cubic MnFe$_{15}$ (Pm$\bar{3}$m) was studied in PBEsol, where its near-Fermi-level density of states (DOS, window half-width ≈ 0.4 eV) equals 0.990 states/eV per atom, its degree of spin polarisation around E$_F$ equals 37.23 % and its maximum spin magnetic moment on a single atom equals 2.319 μB.

AgSb2F12 (P-1) (-0.8% biaxial strain in the (001) plane) was studied in LDA (remark: doubtful: the average over energy may be far from the value at the Fermi level itself, and can even change the other way), where its near-Fermi-level density of states (DOS, window half-width ≈ 0.4 eV) equals 0.258 states/eV per atom.